tetragonal SnTiSr₂O₆ (P4/mmm, no. 123) by PBEsol+U (remark: doubtful) -> hole effective mass (harmonic mean over directions) 1.058 m_e
rhombohedral AlGaScInO₆ (R3, no. 146), superlattice period 1 + 1 by DFT (LDA) -> hole effective mass (harmonic mean over directions) 1.610 m_e, Voigt–Reuss–Hill shear modulus 91.36 GPa, VRH Young's modulus 240.2 GPa, elastic stiffness coefficient c11 365.5 GPa, elastic stiffness coefficient c12 178.3 GPa, elastic stiffness coefficient c13 136.7 GPa
monoclinic ordered Cd₀.₇₅Zn₀.₂₅Te₀.₂₅S₀.₂₅Se₀.₅ (Pm, no. 6), superlattice period 3 + 3 by DFT-PBE (remark: doubtful: the cells may differ in a second way, such as a distortion that only some of them made, so their differences needn't come from the stated change) -> hole effective mass (harmonic mean over directions) 0.264 m_e
low-cristobalite GaPO₄ by DFT-PBE -> hole effective mass (harmonic mean over directions) 3.323 m_e
BaSrZnMoO6 (R-3m), 2 + 2 superlattice by DFT-PBEsol (remark: doubtful) -> hole effective mass (harmonic mean over directions) 0.689 m_e
monoclinic Cd₃Zn₃S₂Se₂Te₂ (Pc, no. 7), superlattice period 2 + 2 by DFT-PBE -> hole effective mass (harmonic mean over directions) 0.192 m_e
cubic AlLaO₃ by DFT-r2SCAN (remark: doubtful) -> hole effective mass (harmonic mean over directions) 0.913 m_e
orthorhombic SnZrSrBaO₆ (Pmmm, no. 47), superlattice period 1 + 1 by DFT-PBE (remark: doubtful) -> hole effective mass (harmonic mean over directions) 1.183 m_e
orthorhombic ordered K₀.₅Na₀.₅LiTe (Pccm, no. 49), superlattice period 2 + 2 by DFT (LDA) -> hole effective mass (harmonic mean over directions) 0.525 m_e
orthorhombic ordered Sn₀.₅Ge₀.₅S₀.₅Te₀.₅ (Pmc2₁, no. 26) by DFT-r2SCAN -> hole effective mass (harmonic mean over directions) 0.189 m_e
hexagonal WSeS (P6̄m2, no. 187), superlattice period 2 + 2 by GFN1-xTB (tight binding) -> hole effective mass (harmonic mean over directions) 1.159 m_e
CuAu-ordered AlGaN2 (P-4m2), 1 + 1 superlattice by DFT-PBEsol -> hole effective mass (harmonic mean over directions) 0.508 m_e
orthorhombic ordered CaMgAsI₀.₅Br₀.₅ (Pmm2, no. 25), superlattice period 1 + 1 by DFT-PBEsol -> hole effective mass (harmonic mean over directions) 1.745 m_e
TiSnSe4 (P2221), 2 + 2 superlattice by DFT-PBE -> hole effective mass (harmonic mean over directions) 1.117 m_e
cubic SnHfSrBaO₆ (F4̄3m, no. 216), superlattice period 1 + 1 by MS2 (remark: doubtful) -> hole effective mass (harmonic mean over directions) 1.187 m_e
rock-salt CaSe (Fm-3m) by DFT-PBEsol -> hole effective mass (harmonic mean over directions) 0.382 m_e
InBN2 (P3m1) by DFT-PBEsol -> hole effective mass (harmonic mean over directions) 0.376 m_e
rhombohedral ordered AlAs₀.₅P₀.₅ (R3m, no. 160), superlattice period 1 + 1 by DFT-PBEsol -> hole effective mass (harmonic mean over directions) 0.278 m_e, Voigt–Reuss–Hill shear modulus 42.50 GPa, VRH Young's modulus 108.2 GPa, VRH Poisson's ratio 0.273, calculated Vickers hardness (empirical relation) 6.417 GPa, longitudinal sound speed in the polycrystalline material 6.660 km s⁻¹
orthorhombic ordered Cs₀.₅Rb₀.₅AuTe (Pmm2, no. 25), superlattice period 1 + 1 by DFT-r2SCAN -> hole effective mass (harmonic mean over directions) 0.369 m_e
orthorhombic ordered Mg₀.₂₅Zn₀.₂₅Cd₀.₅Te (Pmm2, no. 25), superlattice period 1 + 1 by BLYP -> hole effective mass (harmonic mean over directions) 0.224 m_e
monoclinic ordered MgS₀.₅Se₀.₂₅Te₀.₂₅ (Pm, no. 6) by DFT-PBE (remark: doubtful) -> hole effective mass (harmonic mean over directions) 0.558 m_e
monoclinic ordered Si₀.₅Ge₀.₅Te₀.₅S₁.₅ (P2, no. 3), superlattice period 2 + 2 by DFT-PBE (remark: doubtful) -> hole effective mass (harmonic mean over directions) 1.765 m_e
hexagonal ordered Sn₀.₅Si₀.₅C (P6₃mc, no. 186) by DFT-PBE -> hole effective mass (harmonic mean over directions) 0.470 m_e
monoclinic ordered Al₀.₅Ga₀.₅B₂N₃ (Pm, no. 6), superlattice period 1 + 1 by vdW-DF-C09 -> hole effective mass (harmonic mean over directions) 0.793 m_e
Bi2ScFeO6 (R3), 1 + 1 superlattice by DFT-PBE (remark: doubtful) -> hole effective mass (harmonic mean over directions) 3.128 m_e
cubic AgMgF₃ by DFT (LDA) (remark: doubtful) -> hole effective mass (harmonic mean over directions) 2.895 m_e
monoclinic Ga₃Al₃P₄As₂ (Cm, no. 8), superlattice period 1 + 1 by PBEsol+D3 -> hole effective mass (harmonic mean over directions) 0.238 m_e
A-La₂O₃ by DFT-PBE (remark: doubtful) -> hole effective mass (harmonic mean over directions) 1.581 m_e
rhombohedral ordered AgTa₀.₅Nb₀.₅O₃ (R32, no. 155), superlattice period 2 + 2 by DFT-r2SCAN -> hole effective mass (harmonic mean over directions) 1.775 m_e
tetragonal ordered Al₀.₅Ga₀.₅P (P4̄m2, no. 115), superlattice period 3 + 3 by DFT-PBEsol -> hole effective mass (harmonic mean over directions) 0.285 m_e
YScO3 (P3m1), 1 + 1 superlattice by DFT-r2SCAN -> hole effective mass (harmonic mean over directions) 0.925 m_e
Sn2Ge2SSe2Te (Pm), 2 + 2 superlattice by DFT (LDA) (remark: doubtful: the gap is so narrow that the bands may be inverted) -> hole effective mass (harmonic mean over directions) 0.235 m_e